PBEsol gives a neutral Zn vacancy in ZnGePAs (R3m) (28-atom cell) a density of states within about 0.4 eV of the Fermi level of 0.203 states/eV per atom.

r2SCAN+D3(BJ) gives a neutral vacancy on the S sublattice (site 4 of 4) in S$_8$TaW$_3$ (Pmm2) (supercell of 24 atoms) a density of states within about 0.4 eV of the Fermi level of 0.135 states/eV per atom.

PW91 gives a neutral vacancy on the Ge sublattice (site 3 of 5) in Ge$_5$Sn (P3m1) (supercell of 24 atoms) a density of states within about 0.4 eV of the Fermi level of 0.247 states/eV per atom.

r2SCAN predicts that a neutral vacancy on the N sublattice in CHfNW (P3m1) (supercell of 36 atoms) has a density of states within about 0.4 eV of the Fermi level of 0.388 states/eV per atom.

PBE predicts that a neutral Al vacancy in Al2NP (R-3m) (28-atom cell) has a density of states within about 0.4 eV of the Fermi level of 0.152 states/eV per atom.

r2SCAN gives Pt substituting for Ni in Co2NiSi6 (C2/m) (1 in 4) a density of states within about 0.4 eV of the Fermi level of 0.213 states/eV per atom.

PBEsol predicts that Si-site Al in CaMnSi (P4/nmm) (dopant: Al, 12.5%) has a density of states within about 0.4 eV of the Fermi level of 0.778 states/eV per atom, a spin polarisation near the Fermi level of -18.53 %, a net spin moment of the cell of 14.44 μB and a largest spin moment on one atom of 2.028 μB.

LDA predicts that NiO (Fm$\bar{3}$m) (remark: not the ground state) has a density of states within about 0.4 eV of the Fermi level of 0.915 states/eV per atom.

GFN1-xTB (tight binding) gives Mo-site Sb (site 2 of 2) in Mo$_2$NbS$_8$W (P3m1) (1 out of 6) (remark: doubtful: it relaxed to a cell whose proportions differ from the given one's by over 8%) a density of states within about 0.4 eV of the Fermi level of 0.366 states/eV per atom.

r2SCAN predicts that N-site S in NV (P6$_3$/mmc) (dopant: S, 5.56%) has a density of states within about 0.4 eV of the Fermi level of 0.506 states/eV per atom.

PBE+D3(BJ) gives Pt$_2$Te$_3$ (C2/m) a density of states within about 0.4 eV of the Fermi level of 0.316 states/eV per atom.

LDA predicts that MoNiTi$_2$ (Fm$\bar{3}$m) has a density of states within about 0.4 eV of the Fermi level of 0.654 states/eV per atom.

PBE predicts that a neutral vacancy on the As sublattice in AsCuMg (P4/nmm) (supercell of 24 atoms) has a density of states within about 0.4 eV of the Fermi level of 0.156 states/eV per atom.

LAK predicts that Sn substituting for Sb (next to 1 Cd and 3 In) in SrInCdSb2 (P3m1) (25% Sn) has a density of states within about 0.4 eV of the Fermi level of 0.210 states/eV per atom.

PBE gives AgCuRu (I4mm) a density of states within about 0.4 eV of the Fermi level of 0.893 states/eV per atom.

PBE predicts that a neutral V vacancy in Ta2VC3 (P-3m1) (24-atom cell) has a density of states within about 0.4 eV of the Fermi level of 0.324 states/eV per atom.

optB88-vdW gives a neutral Ta-on-Mo antisite in a sheet of TaMoS4 (36-atom cell) a density of states within about 0.4 eV of the Fermi level of 0.464 states/eV per atom.

r2SCAN predicts that a neutral vacancy on the Hf sublattice in CHfNTi (R3m) (supercell of 64 atoms) (remark: doubtful) has a density of states within about 0.4 eV of the Fermi level of 0.191 states/eV per atom.

PBEsol gives Si-site Fe (site 6 of 7) in C$_6$Ge$_2$Si$_7$Sn (Pm) (dopant: Fe, 7.14%) a density of states within about 0.4 eV of the Fermi level of 0.168 states/eV per atom and a spin polarisation near the Fermi level of -25.78 %.

PBE gives Pt2GeSi (Pmn21) a density of states within about 0.4 eV of the Fermi level of 0.263 states/eV per atom.

r2SCAN gives B-site Cl in T2-B$_2$SiV$_5$ (dopant: Cl, 25%) a density of states within about 0.4 eV of the Fermi level of 0.474 states/eV per atom.

PBEsol predicts that a neutral vacancy on the Pt sublattice (10-fold site) in GePt$_2$ (P31m) (supercell of 27 atoms) has a density of states within about 0.4 eV of the Fermi level of 0.246 states/eV per atom.

PBEsol predicts that AuCdSb (F-43m) (remark: doubtful) has a density of states within about 0.4 eV of the Fermi level of 0.357 states/eV per atom.

PBE gives Al$_6$PdZn (Pmmm) a density of states within about 0.4 eV of the Fermi level of 0.347 states/eV per atom.

r2SCAN gives In-site Pb in BInP$_2$ (R3m) (1 out of 7) a density of states within about 0.4 eV of the Fermi level of 0.134 states/eV per atom.

PBEsol predicts that C$_5$Hf$_6$ (C2/m) has a density of states within about 0.4 eV of the Fermi level of 0.227 states/eV per atom.

r2SCAN predicts that Fe$_3$Ni$_2$ (P4/mmm) has a density of states within about 0.4 eV of the Fermi level of 0.629 states/eV per atom, a spin polarisation near the Fermi level of -58.95 % and a largest spin moment on one atom of 2.911 μB. Measurements on Fe0.6Ni0.4 (alloy, Fm-3m) find an ordered moment of 2.44 μB (polycrystal, for Fe, 298 K, disordered, neutron scattering).

AM05 predicts that Co$_3$Cu$_3$Ni$_4$ (P3m1) has a density of states within about 0.4 eV of the Fermi level of 0.972 states/eV per atom, a spin polarisation near the Fermi level of -50.02 % and a largest spin moment on one atom of 1.709 μB.

PBEsol predicts that a neutral Mo antisite on the Al site in AlBMo MAB phase (supercell of 30 atoms) has a density of states within about 0.4 eV of the Fermi level of 0.368 states/eV per atom.

PBE gives B-site C (site 2 of 2) in B$_4$TaZn (Pmmm) (dopant: C, 6.25%) a density of states within about 0.4 eV of the Fermi level of 0.186 states/eV per atom.

r2SCAN gives a neutral O interstitial in O$_4$TiV (Cmmm) (supercell of 24 atoms) a density of states within about 0.4 eV of the Fermi level of 0.114 states/eV per atom, a spin polarisation near the Fermi level of 91.44 %, a net spin moment of the cell of 2 μB and a largest spin moment on one atom of 0.630 μB.

r2SCAN predicts that a neutral O vacancy (5-fold site) in LuBa2Cu3O6 (P4/mmm) (48-atom cell) has a density of states within about 0.4 eV of the Fermi level of 0.192 states/eV per atom.